DFT results

| Formula | Symmetry | Case | Theory | Remark | VBM depth below vacuum [eV] | lab value |
|---|---|---|---|---|---|---|
| InAl2Sb3 | Imm2 | (010) surface, 13.3 Å film | TPSS | - | 4.74 | - |
| In5NP2Sb2 | R3m | (11-20) surface, d_slab = 8.4 Å | r²SCAN | - | 5.08 | - |
| AgIBr2 | C2/m | (100) surface, 11.0 Å film | HSE | - | 6.41 | - |
| AuPSr | P-6m2 | (11-20) surface, d_slab = 6.4 Å | HSE | - | 4.08 | - |
| molybdenum(IV) telluride (MoTe2) | P-6m2 | atomically thin sheet, 1 ML | revTPSS | - | 4.99 | MoTe2 (P63/mmc): ionisation energy 4.9 eV ((0001) face, photoemission) |
| As2PdY2 | P6_3mc | (11-20) surface, d_slab = 6.4 Å | GGA-PBEsol | - | 4.01 | - |
| HgMgS2 | - | thin (010)-oriented layer, ~9 Å thick, indexed on the ordered crystal's axes, outermost Hg replaced by Cd | PBEsol+U | - | 5.98 | - |
| W2Mo3S9Se | - | sheet | optPBE-vdW | doubtful | 5.90 | - |
| BeCsF3 | P2_12_12_1 | (100) surface, d_slab = 7.2 Å | GGA-PBEsol | - | 7.12 | - |
| BeCN2 | I-4m2 | (100) surface, d_slab = 5.9 Å | WC | - | 6.08 | - |
| Mo2S5SeTi | Cm | atomically thin sheet, 1 ML | HSE06+D3(BJ) | doubtful: this k-mesh is coarse for a metal | 6.39 | - |
| CdZn2O3 | I4/mmm | (110) surface, 6.7 Å film | r²SCAN | - | 5.07 | - |
| AgCl3Mg | R-3 | (11-20) surface, d_slab = 9.7 Å | HISS | - | 8.49 | - |
| MgCd4Se5 | I-4 | (100) surface, 9.6 Å film | HISS | - | 6.40 | - |
| CdS2TeZn2 | P3m1 | (11-20) surface, d_slab = 4.1 Å | r²SCAN+D3(BJ) | - | 6.00 | - |
| Mg2Cd3S3Se2 | Imm2 | (100) surface, 4.2 Å film | AM05 | - | 5.79 | - |
| InAl2NAs2 | P3m1 | (11-20) surface, 5.8 Å film | r²SCAN | - | 5.34 | - |
| STe3Zn4 | I-42m | (100) surface, d_slab = 8.8 Å | GGA-PBEsol | - | 4.75 | - |
| copper metagermanate (CuGeO3) | - | neutral vacant O site (site 2 of 3) in a sheet, simulation box of 30 atoms | GGA-PBEsol | not the ground state; doubtful | 6.40 | - |
| KNa2Sb | - | thin (110)-oriented layer, ~8 Å thick, outermost Na replaced by Li | N12 | - | 3.12 | - |
| NaO | Cmce | (110) surface, 8.6 Å film | HSE | - | 4.17 | - |
| CsInBr3 | Fm-3m | (110) surface, 8.0 Å film | r²SCAN | - | 6.01 | - |
| Br4CoCu2 | I-42m | (101) surface, d_slab = 14.8 Å | HSE | - | 6.61 | - |
| Mg6SSe5 | C2/m | (010) surface, d_slab = 11.5 Å | optB86b-vdW | - | 5.16 | - |
| AgScSrTe3 | P2_1/m | (100) surface, d_slab = 16.2 Å | AM05 | - | 4.99 | - |
| radium oxide (RaO) | P6_3/mmc | (11-20) surface, d_slab = 7.8 Å | TASK | - | 1.44 | - |
| GaInNSb | Pmn2_1 | (100) surface, d_slab = 7.6 Å | r²SCAN | - | 5.09 | - |
| CsBi2F7 | - | (100) film, about 7 Å thick (on the ordered crystal's own axes), with Cl for the outermost F | GGA-PBEsol | - | 7.28 | - |
| CdCl2-type nickel(IV) oxide | - | atomically thin sheet, 1 ML | LAK | - | 9.04 | - |
| HLuTe | P-6m2 | (11-20) surface, d_slab = 7.7 Å | r²SCAN+D3(BJ)-ATM+SOC | - | 5.10 | - |
| BiSb5SeTe8 | Cm | atomically thin sheet, 1 ML | r²SCAN+D3(BJ) | doubtful | 5.11 | - |
| Mg2NiO3 | P-3m1 | (11-20) surface, 8.9 Å film | PBEsol+U | - | 4.68 | - |